First-principles data

monoclinic Nb₂Ba₂O₇ (C2/m, #12) was studied in DFT-LDA, where its energy of formation equals -3.1 eV per atom.
Within r2SCAN+D4, GaAuBi2 (R3m) (at 3 GPa) is found to have a volume of 30 Å³ per atom.
monoclinic Ca₅B₃O₉F (Cm, #8) was studied in HSE06+BSE, where its refractive index at 589 nm with excitons equals 1.751.
Within DFT (PBEsol), hcp Sr (P6₃/mmc, #194) is found to have a density of 2.773 g/cm³, a mean distance to the nearest neighbour of 4.199 Å, a lattice constant a of 4.199 Å, a lattice constant c of 6.871 Å and a mean distance from the Sr site to its 12 nearest neighbours of 4.202 Å. When it is measured, the density is 2.55 g/cm³ (hcp, 521 K, X-ray) and a = 4.32, c = 7.06 Å (hcp, higher-temperature allotrope).
Within rVV10, rhombohedral ordered MoS₀.₅SeTe₀.₅ (R3m, #160) (+2.4% biaxial strain in the (0001) plane) is found to have a lowest optical phonon at the zone centre (negative if imaginary) of 26.93 cm⁻¹.
monoclinic TiP₄ (C2/m, #12) was studied in DFT (PBEsol), where its energy of formation equals -0.5 eV per atom.
Within HSE06+BSE, rhombohedral TaKO₃ (R-3, #148) is found to have a binding energy of the lowest direct exciton of 1.663 eV, an energy of the lowest bright exciton of 4.701 eV and a refractive index at 589 nm with excitons of 1.938. As measured, TaKO3 (cubic perovskite, Pm-3m) has a refractive index of 2.24 (single crystal, paraelectric phase).
orthorhombic ordered Cd₀.₅Zn₀.₅Se₀.₅Te₀.₅ (I2₁2₁2₁, #24) (at 8 GPa) was studied in r2SCAN meta-GGA, where its lowest optical phonon at the zone centre (negative if imaginary) equals 24.58 cm⁻¹.
orthorhombic ordered BaS₀.₂₅Se₀.₇₅ (Cmmm, #65) (+1.2% biaxial strain in the (100) plane) was studied in PET-OMAD-S+D3(BJ) (machine-learned potential), where its energy relative to the unstrained cell equals 2.244 meV/atom and its mean in-plane stress, positive in tension equals 0.893 GPa.
Within DFT-LDA, trigonal SnCdSeO₆ (P312, #149) is found to have a volume of 12 Å³ per atom.
Within r2SCAN+D3(BJ), tetragonal Ti₃NbC₂N₂ (I4/mmm, #139) is found to have a density of states within about 0.2 eV of the Fermi level of 0.337 states/eV per atom.
Within vdW-DF-cx, rhombohedral InLiNa₂Br₆ (R3, #146) is found to have a calculated band gap of 2.9 eV.